DFT results

diamond-cubic Ge (Fd-3m), C on Ge's site next to interstitial H, at the measured lattice, charge 0, spin 1/2, about C3v symmetry, nucleus: Ge with 4 Ge at 2.44 to 2.45 Å, 7.74 Å from the atom with the most spin, mean of 3 alike
functional: DD-PBE0 on HSE06 geometries
remark: the isotropic part lacks core polarization
isotropic ⁷³Ge hyperfine coupling a: -4.45 MHz
axial ⁷³Ge hyperfine coupling b (A∥ = a + 2b): -0.44 MHz

hexagonal GeO2, Hf_Ge–V_Ge complex, charge -1, spin 1/2, about C1 symmetry, nucleus: Ge with 4 O at 1.73 to 1.85 Å, 2.73 Å from the atom with the most spin
functional: HSE06 hybrid DFT
remark: the isotropic part lacks core polarization
isotropic ⁷³Ge hyperfine coupling a: 9.38 MHz
axial ⁷³Ge hyperfine coupling b (A∥ = a + 2b): 0.25 MHz

zinc-blende SiGe, point defect Hg_Si, an ordered alloy, charge -1, spin 1/2, about Cs symmetry, nucleus: Ge with 4 Si at 2.40 to 2.41 Å, 3.82 Å from the atom with the most spin, mean of 2 alike
functional: PBEsol on HSE06 geometries
remark: sensitive to the k-mesh; the isotropic part lacks core polarization
isotropic ⁷³Ge hyperfine coupling a: -7.23 MHz
axial ⁷³Ge hyperfine coupling b (A∥ = a + 2b): -1.81 MHz